DFT results

crystal  space group  case  functional  remark  result
DyBiO4  I41/a  -  hybrid DFT (HSE06)  4f moments left out  total magnetic moment per atom 0.00 μ_B/atom
LiNbO3-type zinc metastannate  -  -  DFT (r2SCAN)  -  largest eigenvalue of κ_lat (r2SCAN, phonon BTE, T = 300 K) 8.80 W/(m·K)
LaMgIO6  P312  -  hybrid DFT (HSE06)  -  mean atomic volume 13.5 Å³ per atom
Ca2Ga2O5  Pbcm  -  hybrid DFT (HSE06)  -  calculated direct band gap 4.02 eV; density 4.56 g cm⁻³; decomposition energy (negative if stable) 25 meV per atom
Sr4PbO5  I4  -  DFT (r2SCAN)  -  density 6.11 g cm⁻³; decomposition energy (negative if stable) 11 meV per atom; cohesive energy 5.03 eV atom⁻¹
BeHfTe  Cmcm  -  r2SCAN+rVV10  -  bulk modulus B 53 GPa
ordered Mg0.25Cd0.75Sb  Pc  temperature: 600, bands: hse06, carriers: holes, doping: 19  perturbation theory (r2SCAN)  -  ε∞ used in AMSET 17.8
VRe4N3  P63/mmc  -  DFT (r2SCAN)  -  total magnetic moment per atom 0.00 μ_B/atom
CsHgScSe3  P3m1  -  HSEsol  -  static dielectric constant 13.5
Na2SnS3  C2/m  -  r2SCAN with the gap of HSE06, with independent particles  -  optical constant k of the film at 193 nm 2.01; optical constant n of the film at a wavelength of 193 nm 2.83
CaCu4As2  R-3m  -  DFT (r2SCAN)  -  hyperbolic window width ΔE 0.00 eV; CIE 1976 a,b chroma 6; L* value 76; CIELAB a* -2; CIELAB yellow-blue coordinate b* 6; lowest of the three principal plasma energies 2.98 eV
CsBa3Ca4  P4/mmm  -  DFT (r2SCAN)  -  largest atomic magnetic moment 0.05 μ_B; Fermi-level spin polarization magnitude 25 %; min(E_non-FM) − EFM 10 meV per magnetic atom